Calculated properties

Pt₈Ag (I4/mmm), (100) slab, 10.1 Å thick film
functional: r2SCAN
average distance from each atom to its closest neighbor: 2.675 angstrom
film thickness (nucleus to nucleus): 8.487 angstrom
separation of the closest pair of atoms: 2.660 angstrom

MgYNi₂Si₂ (P3̄m1), (101̄0) slab, 10.5 Å thick film
functional: r2SCAN
average distance from each atom to its closest neighbor: 2.435 angstrom
film thickness (nucleus to nucleus): 9.224 angstrom
separation of the closest pair of atoms: 2.192 angstrom

germanium monoxide (Imm2), 2D sheet, layer number N = 1
functional: r2SCAN+rVV10
average distance from each atom to its closest neighbor: 1.933 angstrom
thickness d from the bottommost to the topmost atom: 2.310 angstrom
length of lattice vector a: 2.956 angstrom
cell parameter along the b axis: 4.191 angstrom

AgCd2GaSe4 (I-42m), (100) surface, 9.0 Å film
functional: HSE06
average distance from each atom to its closest neighbor: 2.466 angstrom
film thickness (nucleus to nucleus): 9.366 angstrom
separation of the closest pair of atoms: 2.348 angstrom

Nb₂WSi₂ (P4/mbm), (100) slab, 6.6 Å thick film
functional: r2SCAN
average distance from each atom to its closest neighbor: 2.523 angstrom
film thickness (nucleus to nucleus): 5.244 angstrom
separation of the closest pair of atoms: 2.461 angstrom

PtPdCu₂ (Fm3̄m), (110) slab, 8.4 Å thick film
functional: r2SCAN
average distance from each atom to its closest neighbor: 2.558 angstrom
film thickness (nucleus to nucleus): 6.379 angstrom
separation of the closest pair of atoms: 2.541 angstrom

Ca2PdAu (Fm-3m), (110) surface, 12.5 Å film
functional: r2SCAN
average distance from each atom to its closest neighbor: 2.978 angstrom
film thickness (nucleus to nucleus): 10.23 angstrom
separation of the closest pair of atoms: 2.873 angstrom

C40 niobium disilicide, (112̄0) slab, 6.4 Å thick film
functional: r2SCAN
average distance from each atom to its closest neighbor: 2.540 angstrom
film thickness (nucleus to nucleus): 4.765 angstrom
separation of the closest pair of atoms: 2.504 angstrom

Cu₅Al (P6̄2m), (101̄0) slab, 15.3 Å thick film
functional: r2SCAN
average distance from each atom to its closest neighbor: 2.503 angstrom
film thickness (nucleus to nucleus): 13.88 angstrom
separation of the closest pair of atoms: 2.457 angstrom

Ta₃Mo₅ (I4/mmm), (100) slab, 6.7 Å thick film
functional: r2SCAN
average distance from each atom to its closest neighbor: 2.715 angstrom
film thickness (nucleus to nucleus): 4.443 angstrom
separation of the closest pair of atoms: 2.652 angstrom

Zr₂SeTe₃ (P3̄m1), 2D sheet, layer number N = 1
functional: r2SCAN+D3(BJ)
average distance from each atom to its closest neighbor: 2.818 angstrom
thickness d from the bottommost to the topmost atom: 3.621 angstrom
length of lattice vector a: 7.870 angstrom

RbLiCl₂ (P4/nmm), (100) slab, 9.4 Å thick film
functional: HSE06
average distance from each atom to its closest neighbor: 2.575 angstrom
film thickness (nucleus to nucleus): 7.550 angstrom
separation of the closest pair of atoms: 2.277 angstrom

Pd₂SeS₃ (P2₁), (100) slab, 17.3 Å thick film
functional: r2SCAN
average distance from each atom to its closest neighbor: 2.214 angstrom
film thickness (nucleus to nucleus): 15.97 angstrom
separation of the closest pair of atoms: 2.073 angstrom

Ti₂Nb₃N₅ (I4/mmm), (110) slab, 8.6 Å thick film
functional: r2SCAN
average distance from each atom to its closest neighbor: 2.112 angstrom
film thickness (nucleus to nucleus): 6.955 angstrom
separation of the closest pair of atoms: 1.997 angstrom

VMoAs4 (Cm), (010) surface, 6.5 Å film
functional: r2SCAN
average distance from each atom to its closest neighbor: 2.489 angstrom
film thickness (nucleus to nucleus): 5.257 angstrom
separation of the closest pair of atoms: 2.399 angstrom

MgZn2O3 (P-3m1), (10-10) surface, 7.8 Å film
functional: HSE06
average distance from each atom to its closest neighbor: 1.875 angstrom
film thickness (nucleus to nucleus): 7.515 angstrom
separation of the closest pair of atoms: 1.773 angstrom

CaAl2Se4 (I422), (100) surface, 3.7 Å film
functional: HSE06
average distance from each atom to its closest neighbor: 2.493 angstrom
film thickness (nucleus to nucleus): 2.342 angstrom
separation of the closest pair of atoms: 2.398 angstrom

La₃GeN (P4/mbm), (100) slab, 3.5 Å thick film
functional: r2SCAN
average distance from each atom to its closest neighbor: 2.535 angstrom
film thickness (nucleus to nucleus): 2.294 angstrom
separation of the closest pair of atoms: 2.301 angstrom

Sc₃PtGa₂Al₃ (P6̄2m), (101̄0) slab, 5.8 Å thick film
functional: r2SCAN
average distance from each atom to its closest neighbor: 2.652 angstrom
film thickness (nucleus to nucleus): 4.612 angstrom
separation of the closest pair of atoms: 2.612 angstrom

Sr₄Ca₃Au₂ (C2/m), (010) slab, 6.2 Å thick film
functional: r2SCAN
average distance from each atom to its closest neighbor: 3.144 angstrom
film thickness (nucleus to nucleus): 5.915 angstrom
separation of the closest pair of atoms: 2.972 angstrom

Ti₇Mn₂ (C2/m), (110) slab, 11.5 Å thick film
functional: r2SCAN
average distance from each atom to its closest neighbor: 2.450 angstrom
film thickness (nucleus to nucleus): 10.20 angstrom
separation of the closest pair of atoms: 2.286 angstrom

Nb2RuAl3, (10-10) film, about 13 Å thick (on the ordered crystal's own axes), with Ti for the outermost Al
functional: PBEsol
average distance from each atom to its closest neighbor: 2.592 angstrom
thickness d from the bottommost to the topmost atom: 12.06 angstrom
nearest-neighbor distance between a substituted site and the rest of the film: 2.411 angstrom

Pb₂Sn₂S₃Se (R3̄m), (101̄0) slab, 4.8 Å thick film
functional: r2SCAN
average distance from each atom to its closest neighbor: 2.649 angstrom
film thickness (nucleus to nucleus): 4.316 angstrom
separation of the closest pair of atoms: 2.555 angstrom

Nb₂AsP (Imm2), (010) slab, 10.2 Å thick film
functional: r2SCAN
average distance from each atom to its closest neighbor: 2.517 angstrom
film thickness (nucleus to nucleus): 8.822 angstrom
separation of the closest pair of atoms: 2.368 angstrom

TiAgAl₂ (I4̄m2), (100) slab, 3.9 Å thick film
functional: r2SCAN
average distance from each atom to its closest neighbor: 2.693 angstrom
film thickness (nucleus to nucleus): 2.202 angstrom
separation of the closest pair of atoms: 2.666 angstrom

Ti3MoIr2 (Cmmm), (100) surface, 8.7 Å film
functional: r2SCAN
average distance from each atom to its closest neighbor: 2.628 angstrom
film thickness (nucleus to nucleus): 6.727 angstrom
separation of the closest pair of atoms: 2.543 angstrom

Y3CuAl5 (P-62m), (10-10) surface, 18.1 Å film
functional: r2SCAN
average distance from each atom to its closest neighbor: 2.757 angstrom
film thickness (nucleus to nucleus): 16.87 angstrom
separation of the closest pair of atoms: 2.669 angstrom

CsCl-type VTc, (110) slab, 10.6 Å thick film
functional: r2SCAN
average distance from each atom to its closest neighbor: 2.537 angstrom
film thickness (nucleus to nucleus): 8.329 angstrom
separation of the closest pair of atoms: 2.506 angstrom

Lu₂CAt₂ (P3̄m1), 2D sheet, 3-layer slab
functional: HSE06+D3
average distance from each atom to its closest neighbor: 2.774 angstrom
thickness d from the bottommost to the topmost atom: 28.43 angstrom
average layer-to-layer distance: 10.74 angstrom

BaMgS₂, (001)-oriented slab, ~9 Å thick, indexed on the ordered crystal's axes, outermost Ba replaced by Sr
functional: PBEsol
average distance from each atom to its closest neighbor: 2.612 angstrom
thickness d from the bottommost to the topmost atom: 6.562 angstrom
nearest-neighbor distance between a substituted site and the rest of the film: 3.100 angstrom

BaRh2GeP (I4mm), (100) surface, 6.0 Å film
functional: r2SCAN
average distance from each atom to its closest neighbor: 2.490 angstrom
film thickness (nucleus to nucleus): 5.452 angstrom
separation of the closest pair of atoms: 2.234 angstrom

Pd2Te2SeS (P3m1), sheet, 2 layers
functional: r2SCAN+D3(BJ)
average distance from each atom to its closest neighbor: 2.569 angstrom
thickness d from the bottommost to the topmost atom: 17.45 angstrom
average layer-to-layer distance: 9.822 angstrom